Ba2SeH2 (I4/mmm, #139) by DFT-LDA → bulk modulus 42 GPa
GaIn4P2Sb3 (R3m, #160) by GGA-PBEsol → volume 29.6 Å³ per atom
wolframite-type TaScO4 (P2/c, #13), (010) in-plane biaxial strain of +0.75% by HSE (remark: without LO-TO splitting) → highest zone-center phonon 833 cm⁻¹
Au2Mo3Ta (Amm2, #38) by EAM (force field) (remark: doubtful: it relaxed to a cell whose proportions differ from the given one's by over 8%) → lowest optical phonon at the zone centre (negative if imaginary) 36.40 cm⁻¹
inverse Heusler SnRuMn2 by r²SCAN → density 8.713 g/cm³, mean distance to the nearest neighbour 2.733 Å, lattice constant a 6.311 Å, mean distance from the Ru site to its 8 nearest neighbours 2.733 Å
MoVTi2N2 (Imm2, #44), -3% axial strain in the [001] direction by r²SCAN → lowest optical phonon at the zone centre (negative if imaginary) 165.1 cm⁻¹
MgCd5SSe5 (R3, #146) by r²SCAN0 → volume 27.5 Å³ per atom
AgPt (P63/mmc, #194) by HISS → calculated band gap 0.00 eV